a-Si₃N₄ carrying 4.3 F and 4.3 NH per square nanometre, surface N atom (bonded to H and 2 Si, and to Zr of the adsorbate; 0.8 Å below the adsorbate-free surface's top heavy atom) beside intact adsorbed ZrCl4, coverage 0.86 per nm² by r²SCAN ΔSCF on r²SCAN+rVV10 geometries (remark: its lab check passed, but had no case like this; one small patch, and a learned potential made the glass; the surface is metastable, as it has a lower form) → core-level N 1s binding energy (from the vacuum level of the adsorbate-free surface, calibrated to one measured line) 403.40 eV, core-level N 1s binding-energy shift (relative to the substrate's own line) 0.58 eV, initial-state part of the N 1s shift (relative to the substrate's own line) 0.49 eV, final-state (screening) part of the N 1s shift (relative to the substrate's own line) 0.09 eV